When In2GaN2As (space group P3m1) ([1-100]–[11-20] shear strain: +3%) is calculated with SCAN, the density of states within about 0.2 eV of the Fermi energy is 0.077 states/eV per atom.

When Pb2ZnSnTe4 (space group R3m) is calculated with HSE06 (remark: doubtful: it includes the strain energy of another functional's geometry), the heat of formation is -0.34 eV/atom.

When Sb2O2Se (space group I4/mmm) is calculated with MS0, the average volume per atom is 16.8 Å^3/atom.

When Sc6Lu2InS3 (space group C2/m) is calculated with r²SCAN (remark: without LO-TO splitting), the ω_max(Γ) is 363 1/cm.

We ran PBEsol on SrMgPdSnGe (space group C2221) and found that its heat of formation is -0.60 eV/atom.

We ran PET-MAD-S 1.6 (machine-learned potential) on NbMo2C (space group Cmcm) (remark: without LO-TO splitting) and found that its ω_max(Γ) is 496 1/cm.

When Zn4GeSe5 (space group I4) is calculated with PET-OMAD-S (machine-learned potential), the compression modulus is 60 GPa.

We ran HSE06 on TaFe4Pd (space group F-43m) and found that its heat of formation is -0.06 eV/atom.

When MgHf4Zn (space group P4/mmm) is calculated with vdW-DF2, the average volume per atom is 22.1 Å^3/atom.

We ran PBEsol on GeSi5C6 (space group C222) and found that its average volume per atom is 10.6 Å^3/atom.

When Ti6In2N (space group P-3m1) (on the lattice of Ti6Al2N) is calculated with HSE12s, the density of states within about 0.2 eV of the Fermi energy is 0.820 states/eV per atom.

We ran PBEsol on Na2AlGaSe4 (space group I-42m) and found that its electron band mass is 0.18 m₀.

We ran PBEsol on KHClI (space group Pm) and found that its average volume per atom is 35.9 Å^3/atom.

We ran PBEsol on Ga2NP (space group R3m) (-3% (0001) biaxial strain) and found that its computed band gap is 0.00 eV.

When CaRhSn5 (space group P4/mmm) is calculated with HSE06, the C33 is 100.4 GPa, the C44 is 27.76 GPa, the ν_H is 0.308, the isotropic aggregate V_P is 3.830 km s⁻¹, the transverse sound velocity v_t of the polycrystalline aggregate is 2.018 km s⁻¹ and the Debye temperature from elastic constants is 232.3 K.

We ran HISS on Mg2Zn4TeSSe4 (space group C2/m) (lattice fixed to that of Mg2Cd4TeSSe4) and found that its computed band gap is 0.55 eV.

We ran GFN1-xTB (tight binding) on Ti2Se3 (space group R-3c) and found that its computed band gap is 0.00 eV.

When BaAsSi (space group P-6m2) is calculated with SCAN, the average volume per atom is 27.7 Å^3/atom.

When InPO4 (space group I-4) is calculated with r²SCAN, the lowest ω_opt(Γ) (< 0 if imaginary) is 100.7 1/cm.

We ran r²SCAN on MoSe3 (space group P6322) and found that its lowest ω_opt(Γ) (< 0 if imaginary) is -99.62 1/cm.

We ran PBEsol on SrOsIrSe6 (space group P312) and found that its C33 is 48.84 GPa, its C44 is 23.34 GPa, its ν_H is 0.360, its isotropic aggregate V_P is 3.426 km s⁻¹, its transverse sound velocity v_t of the polycrystalline aggregate is 1.600 km s⁻¹ and its Debye temperature from elastic constants is 188.4 K.

We ran MACE-MPA-0 (machine-learned potential) on CaScNi2Ga2 (space group P-3m1) and found that its Hill shear modulus is 35.14 GPa, its E_Hill is 89.38 GPa, its C11 is 137.8 GPa, its C12 is 57.89 GPa, its C13 is 30.66 GPa and its C33 is 93.42 GPa.

When YLuAt6 (space group Amm2) is calculated with MGGAC, the computed band gap is 2.32 eV.

When Na4SeS (space group Pmmn) (superlattice with 2/2 periodicity) is calculated with PBEsol, the mass density is 2.317 g/cc, the average distance from each atom to its closest neighbor is 2.832 Å, the unit-cell parameter a is 4.689 Å, the lattice parameter b is 6.629 Å, the c lattice constant is 9.361 Å and the mean nearest-neighbour (NN) distance of sulfur for a coordination number of 8 is 2.836 Å.

When Y6Hg2AlIn3 (space group I4mm) is calculated with r2SCAN+SOC, the density of states within about 0.4 eV of the Fermi energy is 0.598 states/eV per atom.

When CaIrCuSi2 (space group I-4m2) is calculated with SCAN, the average volume per atom is 16.2 Å^3/atom.

We ran PET-OMat-S (machine-learned potential) on Al2Ga2N3As (space group Cm) and found that its frequency of the highest optical mode at Γ in the computed cell is 598.1 1/cm and its alloy formation enthalpy from the Cm parent compounds Ga4N3As and Al4N3As is -25.36 meV/atom.

When Cs2Ca2AsP (space group P4mm) is calculated with PBEsol (remark: doubtful: two programs disagree under PBEsol), the hole conductivity effective mass (directional harmonic mean) is 0.981 m₀.

We ran M06-SX on ScBi3Se2Te4 (space group Pm) and found that its computed band gap is 1.30 eV.

When GaGeSbSe4 (space group R3m) is calculated with LDA, the density of states within about 0.2 eV of the Fermi energy is 0.200 states/eV per atom.

When NbCdI4 (space group C2/m) is calculated with HISS, the computed band gap is 0.00 eV.

We ran OFR2 on Hf2NiAg (space group Fm-3m) and found that its density of states within about 0.2 eV of the Fermi energy is 1.127 states/eV per atom and its mean Fermi velocity ⟨v_F⟩ is 3.460 10⁵ m/s.